First-principles data

| crystal | space group | method | DOS at E_F with SOC [per eV per atom] |
|---|---|---|---|
| ScPTe | Pnma | r2SCAN | 0.06 |